First-principles data

monoclinic Ba2Zn2As2O (C2/m) was studied in r2SCAN, where its specific heat at constant volume at 298 K equals 0.290 J/g·K.
Within r2SCAN, tetragonal Mg2SnGeP4 (I-4) is found to have a specific heat at constant volume at 298 K of 0.481 J/g·K.
Within r2SCAN+rVV10, orthorhombic Cs3Na2SnP3 (Cmce) is found to have a specific heat at constant volume at 298 K of 0.326 J/g·K.
Within r2SCAN, tetragonal LiBiPd2O4 (P4/nmm) is found to have a specific heat at constant volume at 298 K of 0.312 J/g·K.
cubic ZrRuTe (F-43m) was studied in r2SCAN, where its specific heat at constant volume at 298 K equals 0.221 J/g·K.
monoclinic NiScF5 (C2/c) was studied in r2SCAN+U, where its specific heat at constant volume at 298 K equals 0.733 J/g·K.
Within r2SCAN+rVV10, rhombohedral magnesium telluride (R-3m) is found to have a specific heat at constant volume at 298 K of 0.309 J/g·K.
Within r2SCAN+rVV10, orthorhombic Ba2AlSbSe5 (Cmc21) is found to have a specific heat at constant volume at 298 K of 0.262 J/g·K.
Within r2SCAN, orthorhombic silver metagermanate (Cmc21) is found to have a specific heat at constant volume at 298 K of 0.362 J/g·K.
orthorhombic barium zincate (Cmcm) was studied in r2SCAN, where its specific heat at constant volume at 298 K equals 0.369 J/g·K.
Within r2SCAN, trigonal Li2BaMg(PO4)2 (P-3) is found to have a specific heat at constant volume at 298 K of 0.644 J/g·K.
Within r2SCAN+U, orthorhombic Li2VBr4 (Cmmm) is found to have a specific heat at constant volume at 298 K of 0.432 J/g·K.
tetragonal Ba4Ga2Te2S5 (P4/mbm) was studied in r2SCAN+rVV10, where its specific heat at constant volume at 298 K equals 0.278 J/g·K.
rhombohedral Nd2(C3H2O6)3·6H2O (R32) was studied in r2SCAN+rVV10, where its specific heat at constant volume at 298 K equals 0.801 J/g·K.
Within r2SCAN+rVV10, orthorhombic ZnBeTe2 (Pmn21) is found to have a specific heat at constant volume at 298 K of 0.273 J/g·K.
orthorhombic SnICl (Pnma) was studied in r2SCAN+rVV10, where its specific heat at constant volume at 298 K equals 0.260 J/g·K.